Q: What does PBEsol give for IrPtAg₂Al₄ (P4mm)?
A: The bulk modulus is 142 GPa.

Q: What does r2SCAN+rVV10 give for Pb₅Se₆ (R3̄m)?
A: The density of states within about 0.4 eV of the Fermi level is 0.465 states/eV per atom.

Q: What does LDA give for Cs₂CdTe₂ (Ibam) (remark: doubtful: it includes the strain energy of another functional's geometry)?
A: The formation energy is -0.95 eV/atom.

Q: What does MACE-MPA-0 (machine-learned potential) give for MgZr8 (P6/mmm)?
A: The formation energy is 0.05 eV/atom.

Task: estimate the r2SCAN result for Y₂CrAlO₆ (P4/mmm) (remark: not the ground state).
Answer: formation energy -3.23 eV/atom

Task: estimate the LDA result for TiAgAl (P6₃/mmc).
Answer: bulk modulus 135 GPa

Task: estimate the BEEF-vdW result for CoSnO3 (R-3) (-3% uniaxial strain along [0001]).
Answer: net magnetic moment 0.60 μB/atom

Task: estimate the MS-B86bl result for HfZrSiO6 (I4mm) (on the lattice of HfZrTiO6) (remark: doubtful).
Answer: hole mass (harmonic mean over directions) 1.069 m_e

Task: estimate the LDA result for Ga₄NPAs₂ (P3m1).
Answer: density of states within about 0.2 eV of the Fermi level 0.073 states/eV per atom

Q: What does LDA give for MnNF (Pmn2₁) (at 2 gigapascals)?
A: The net magnetic moment is 0.00 μB/atom.

Q: What does N12 give for Rb₃CrH₆ (Fm3̄m)?
A: The net magnetic moment is 0.30 μB/atom.

Task: estimate the PBEsol result for Pb₂CdSnSe₄ (Cmmm).
Answer: lowest optical phonon at the zone centre (negative if imaginary) 27.83 cm⁻¹, reflectance at 589 nm 54.61 %, extinction coefficient at 589 nm 2.704, refractive index at 193 nm 1.060 and extinction coefficient at 193 nm 1.550

Task: estimate the HSE12 result for Y₂PdMn₃Ga₄ (P4̄m2).
Answer: net magnetic moment 1.27 μB/atom

Task: estimate the r2SCAN result for B11 TiAu (P4/nmm) (-1.6% uniaxial strain along [001]).
Answer: lattice constant a 3.348 Å, lattice constant c 5.993 Å, density 12.10 g/cm³, mean distance to the nearest neighbour 2.723 Å, shortest distance from Au to its first shell of neighbours 2.723 Å and longest distance from Au to its first shell of neighbours 3.348 Å
Measurements on unstrained TiAu (TiCu type (B11), P4/nmm) find a = 3.33 Å (room-temperature phase).

Q: What does r2SCAN give for CaCu₂Ga (R3̄m)?
A: The volume is 18.9 Å³/atom.

Q: What does r2SCAN give for Ca2MgSi2S7 (P-421m)?
A: The onset of strong absorption (10 per μm) is 4.405 eV, the reflectance at 589 nm is 15.06 %, the refractive index at 589 nm is 2.269, the extinction coefficient at 589 nm is 0.000, the refractive index at 193 nm is 2.454 and the extinction coefficient at 193 nm is 1.640.

Task: estimate the WC result for Ni₂SiO₄ spinel (ε = -1.5% along [111], all other strain components zero).
Answer: net magnetic moment 0.57 μB/atom

Task: estimate the r2SCAN result for Mg2Cd3Se3Te2 (R3m).
Answer: formation energy -0.91 eV/atom

Q: What does PET-OMat-S (machine-learned potential) give for Fe5SbAs3 (Imm2) (+2.25% shear strain between [001] and [100])?
A: The energy relative to the unstrained cell is 1.479 meV/atom and the shear stress is 1.465 GPa.

Q: What does OFR2 give for PtCo₃Ag₃Cu (P4̄m2) (remark: doubtful: it includes the strain energy of another functional's geometry)?
A: The formation energy is 0.29 eV/atom.

Task: estimate the PET-OMAD-S (machine-learned potential) result for Rh₃Au (Cmmm).
Answer: volume 14.3 Å³/atom

Task: estimate the MACE-MPA-0 (machine-learned potential) result for HfCr₂TiN₂ (Pm) (shear strain of +1.5% between the [100] and [010] directions).
Answer: energy relative to the unstrained cell 0.841 meV/atom and shear stress 1.519 GPa

Task: estimate the rev-vdW-DF2 result for Al₂SeSCl₂ (Pm) (+1.2% axial strain in the [010] direction).
Answer: volume 24.8 Å³/atom

Task: estimate the rSCAN result for MgY₂Ag (Amm2) (remark: doubtful: it includes the strain energy of another functional's geometry).
Answer: energy relative to the P4/mmm structure 90.88 meV/atom